Within r2SCAN+U, Ru2WO6 in No. 136 is found to have an E_f of -1.57 eV per atom.

SrAl2ZrO6 in C2/c was studied in r²SCAN, where its density equals 4.25 g/cm^3 and its atomization energy per atom equals 6.63 eV per atom.

Fr6Te2S in No. 139 was studied in r2SCAN+rVV10, where its density equals 5.38 g/cm^3 and its ΔE vs. competing phases equals 36 meV per atom.

Within r2SCAN+rVV10, ZrSn2O6 in No. 166 is found to have an atomic volume of 11.9 Å³/atom.

Within r²SCAN, BaMn2P2 in I4/mmm is found to have a density of 4.82 g/cm^3, a ΔE vs. competing phases of -225 meV per atom and an atomization energy per atom of 4.10 eV per atom.

Within r2SCAN+U, Cu2NiF8 in No. 5 is found to have a density of 4.06 g/cm^3 and a ΔE vs. competing phases of 61 meV per atom.

Within r²SCAN, PtSiO4 in No. 14 is found to have an atomic volume of 9.2 Å³/atom.

Within r2SCAN+rVV10, CaCd7Al4As4S8 in No. 160 is found to have a theoretical energy gap of 1.61 eV.